According to r²SCAN+rVV10//rev-vdW-DF2, the reaction CH2CHCHCH2O* + O* → CH2CHCHCHO* + OH* on Ru(0001) (remark: not checked against measurements) has a surface reaction energy ΔE, each adsorbate in its own cell of 0.27 eV.